formula; symmetry; system; theory; remark; result
diamond-cubic Ge; -; S–Bi complex (SGe–BiGe), spin magnetic moments of 1 and 0 μB in charge states 0 and -1, respectively; HISS; "it has rearranged away from the named sites; one charge is never the lowest (negative U); from an extrapolated curve; such barriers missed their lab check, and real ones can be far lower"; "Marcus activation energy for electron capture by the defect in charge state 0 0.03 eV; non-radiative hole-capture barrier by Marcus theory, starting from charge state -1 0.25 eV"
Zr-for-Ir substitution at the Σ5 (310)[001] symmetric tilt grain boundary in IrAl of CsCl type; -; most stable solute configuration, Γ = 1/0.85 atoms/nm²; r2SCAN; -; "nearest Al neighbour distance from the Zr solute 2.79 Å; nearest Ir neighbour distance from the Zr solute 2.81 Å; Bader charge of solute Zr 1.43 e; local magnetic moment of the Zr solute from Hirshfeld analysis 0.00 μ_B; Voronoi polyhedral volume of the Zr solute atom 17.3 Å3"
rutile TiO2; P42/mnm, #136; H–Al complex (H_i–Al_Ti), charge +1, spin 1/2, about C1 symmetry, nucleus: O with 3 Ti at 1.90 to 2.12 Å, 2.73 Å from the atom with the most spin; r2SCAN on HSE06 geometries; in a test radical the isotropic part was over 25% off the all-electron value; "¹⁷O isotropic hyperfine coupling constant -7.22 MHz; anisotropic part b of the ¹⁷O hyperfine interaction (A∥ = a_iso + 2b) -6.24 MHz"
reaction Cu(P(CH3)3)(Cp)* → Cu(P(CH3)3)* + (Cp)* on Al/Cu-terminated θ-CuAl2(101); -; -; harmonic transition-state theory on rev-vdW-DF2; "this method missed its lab check on barriers; the saddle has no imaginary mode on a rigid slab"; "lg(k_rev/s⁻¹) at 300 °C, site-normalised, unit coverages 3.7; log10 of the reactive sticking coefficient at 300 °C 0.0"
a-Ga-Zn-O (cation ratio Ga:Zn = 1:2); -; "Zn atom (bonded to 4 O; 3.30 Å from the defect) at an O vacancy holding one H (charge +1; as H on metal; the missing O was bonded to 2 Ga and 1 Zn; nearest metals Ga at 2.1 Å, Zn at 2.3 Å, Ga at 2.4 Å, Ga at 3.0 Å and Zn at 3.2 Å)"; HSE06 on r2SCAN geometries; "such values missed their lab check; a learned potential made the glass; includes a lasting rearrangement of the glass; the sign means little, as η is near 1"; C_Q(⁶⁷Zn) 18.3 MHz
reaction Ni(iPr-amd)2* → Ni(iPr-amd)* + iPr-amd* on Al/Ni-terminated NiAl(110) precovered with 2.4 CH3 per nm²; -; 1.64 nm² cell, iPr-amd: N,N'-diisopropylacetamidinate; rev-vdW-DF2; "this method missed its lab check on clean surfaces' barriers; only an estimate, as no saddle converged"; forward barrier E_a,fwd, referenced to the adsorbed reactant 0.64 eV
gas-phase dissociative ionization e⁻ + MoCl2(NMe2) → MoCl2 + NMe2⁺ (rearranged) + 2 e⁻; -; -; r2SCAN-D4//ωB97X-D3(BJ); not checked against measurements; thermochemical threshold at 0 K 9.28 eV
amorphous In-Ga-Zn oxide (In:Ga:Zn = 1:4:1); -; "O atom (bonded to 2 Ga and 1 Zn; 2.88 Å from the defect) at an O vacancy (charge +2; the missing O was bonded to 3 Ga; nearest metals Ga at 2.4 Å, Ga at 2.7 Å, Ga at 2.9 Å, Ga at 3.3 Å and Ga at 3.5 Å)"; r2SCAN; "such values missed their lab check; a learned potential made the glass"; "C_Q(¹⁷O) 3.67 MHz; asymmetry parameter of the nuclear quadrupole interaction 0.62"